Calculated properties

a free-standing (100) slab of polar orthorhombic (Pca21) Hf<sub>0.5</sub>Zr<sub>0.5</sub>O<sub>2</sub> with 6 cation layers (spontaneous polarization along c, alternate-plane Hf/Zr ordering, 1×2 surface cell, unterminated, 2 Sm_Hf and 1 V_O in a 51 Å² cell, dopants in the central cation layers) was studied in PBEsol on r²SCAN+rVV10 geometries (remark: not checked against measurements; the doped film is only metastable; includes a rearrangement of a face), where its Sm solution energy with bixbyite Sm<sub>2</sub>O<sub>3</sub> as source and monoclinic HfO<sub>2</sub> as sink equals 0.618 eV per Sm.